First-principles data

| Compound | Case | Theory | Remark | Result |
|---|---|---|---|---|
| freestanding (001)-oriented monoclinic ZrO2 (P21/c) thin film with a thickness of 6 cation layers | 2×1 cell, bare, 1 Ba on Zr sites and 1 O vacancy per 54 Å² cell, dopants in the outermost cation layer | r2SCAN on r2SCAN+rVV10 geometries | not checked against measurements | Ba incorporation energy per Ba (rock-salt BaO in, monoclinic ZrO2 out) -1.452 eV per Ba; doping-induced change in the vacuum level difference (dopant-side surface minus opposite surface) -2.25 eV |
| polar o-phase (Pca21) Hf0.5Zr0.5O2 (001) film with 6 layers of metal ions and vacuum on both sides | polar axis c, Hf and Zr in alternating planes, 1×2 cell, with 2 OH⁻ on the positive face and 2 H⁺ on the negative face, doped with 1 Ba for Hf and 1 O vacancy per 53 Å² cell, dopants in the middle layers | r2SCAN+rVV10 | not checked against measurements; includes a rearrangement of a face | Ba incorporation energy per Ba (rock-salt BaO in, monoclinic HfO2 out) 0.550 eV per Ba |